Simulation summary

Calculations on cleavage of CH2N* into CH2* + N* on a D0₂₃ ZrAl3(110) slab terminated by Al with r2SCAN+rVV10//rev-vdW-DF2 (remark: not checked against measurements) yield a reaction energy (each species adsorbed separately) of -0.70 eV.

Calculations on the aqueous cleavage of the Si-C bond of Si(OH)F2-CH3 (a cluster model of a low-k organosilicate) by F⁻ with NH4⁺ (3 further explicit waters, etchant at 1 mol/L, its parts already together, associative path) with ωB97M-V/SMD//B3LYP-D4 (remark: this method missed its lab check) yield a Gibbs energy barrier at 25 °C (largest rise from the reactants or any minimum reached first) of 149.9 kJ/mol and a log10 of the Eyring rate per bond in s⁻¹ (25 °C, 1 mol/L of preassociated etchant) of -13.5.

Calculations on an ordered monolayer of the thiol C12H23F3S (R-SH → RS* + H*, R = 12,12,12-trifluorododecyl, H* on a surface anion) on clean (-111) surface of monoclinic ZrO2 (molecules packed at 4.51 per nm², 2 to a cell) with BEEF-vdW on rev-vdW-DF2 geometries (remark: not checked against measurements; protons moved, so the layer isn't quite the equation's product) yield a reaction energy per molecule (from the uncoated surface and the gas, negative if favourable) of -1.05 eV.

Calculations on an O atom (bonded to 2 In and 2 Ga; 2.80 Å from the defect) at interstitial H (charge -1; as a hydroxyl; nearest metals Ga at 2.5 Å, Ga at 2.6 Å, Ga at 2.6 Å, In at 2.8 Å and In at 2.8 Å) in amorphous indium gallium zinc oxide with an atomic ratio of In:Ga:Zn = 3:2:1 with LAK on r2SCAN geometries (remark: such values missed their lab check; a learned potential made the glass; it may ionize in a larger cell; metals trap two of the electrons, and in HSE06 such forms are almost never as stable as charge +1; includes a lasting rearrangement of the glass) yield a quadrupole coupling C_Q of ¹⁷O of -2.16 MHz.

With rev-vdW-DF2//r2SCAN+rVV10, we obtain for the reaction Ga(C2H5)3(g) → Ga(C2H5)2* + C2H5* (dissociative adsorption; Ga(C2H5)2 goes to the Sb atom and C2H5 to the Ga atom) at two bonded surface atoms (bare Ga and bare Sb) on clean GaSb (110) facet (lateral cell area of 1.58 nm²) (remark: not checked against measurements) an adsorption energy before reaction (negative if bound) of -0.97 eV and a reaction energy (from the separated reactants to the product) of -1.18 eV.

Calculations on the oxidation of the Si-Si linkage in SiH(SiH3)2-SiH3 (a molecular model of silicon) in aqueous media with H2O2 as the oxidant (1 explicit waters beyond the reactants, c(etchant) = 1 mol/L, multistep oxidation) with DLPNO-CCSD(T)/CBS//B3LYP-D4 plus ωB97M-V/SMD solvation (remark: this method missed its lab check) yield a Gibbs energy barrier at 25 °C (largest rise from the reactants or any minimum reached first) of 152.4 kJ/mol and a log10 of the Eyring rate per bond in s⁻¹ (25 °C, 1 mol/L of etchant) of -13.9.

With optB88-vdW//rev-vdW-DF2, we obtain for CH3NH2(a) → CH2NH2(a) + H(a) on Ti5Si3(0001)-Si/Ti (remark: not checked against measurements; the program warned about an electronic state) a reaction energy (each species adsorbed separately) of -1.69 eV.

With r2SCAN on r2SCAN+rVV10 geometries, we obtain for an F atom (bonded to B) of intact adsorbed BF3 on hydroxylated (0001) slab of wurtzite ZnO (bridging OH: 5.6 nm⁻²) (coverage = 0.92/nm2) (remark: the slab has an unscreened polarization field; a bond of the surface opens) a Bader charge of F (ground state) of -0.84 e, a Bader charge of F (with the core hole, counting its charge) of 0.01 e and an adsorbate's gain of Bader electrons with the core hole (which overstates the charge transfer) of 0.14.